DFT results

DD-RSH-CAM run on Bi3SbTe6 (R-3m), interstitial Pd, an ordered alloy finished: d_NN(Pd–Te) at q = 0 = 2.84 angstrom